DFT results

Crystal & Space group & Case & Method & Remark & Formation energy E_f [eV] \\
\hline
VPd14Ga & No. 123 & neutral vanadium-on-Pd antisite (site 5 of 5), 32-atom cell, chemical potentials of the pure elements & GGA-PBEsol & - & -0.96 \\
Sc2Ru3Co & No. 166 & neutral Co monovacancy (VCo), 24-atom cell, chemical potentials of the pure elements & MACE-MPA-0 (machine-learned potential) & - & 1.62 \\
Be12Pd & No. 139 & neutral interstitial H atom (H_i), supercell size: 52 atoms, chemical potential limit: Be-rich & SevenNet-0 (machine-learned potential) & - & 0.30 \\
RaCdSbF & No. 129 & neutral Sb-on-Cd antisite (SbCd), 32-atom cell, chemical potentials of the pure elements & HSE & doubtful: it includes the strain energy of another functional's geometry & 2.23 \\
ordered Sn0.1875Si0.8125 & No. 8 & neutral interstitial Li atom (Li_i), supercell size: 32 atoms, chemical potential limit: Si-rich & GGA-PBEsol & doubtful: it relaxed to a cell whose proportions differ from the given one's by over 8% & -0.01 \\
BaLaAgS3 & No. 12 & neutral La-on-Ag antisite (LaAg), 36-atom cell, chemical potentials of the pure elements & HSE & doubtful: it includes the strain energy of another functional's geometry & -1.79 \\
Y6BiAs2S3 & P-1 & neutral S vacancy (site 1 of 2), 36-atom cell, from the pure elements & optB88-vdW & doubtful: it includes the strain energy of another functional's geometry & 4.85 \\
ordered ZnSe0.75Te0.25 & No. 121 & neutral Zn-on-Te antisite (ZnTe), 32-atom cell, chemical potentials of the pure elements & LDA & doubtful: it includes the strain energy of another functional's geometry & 4.96 \\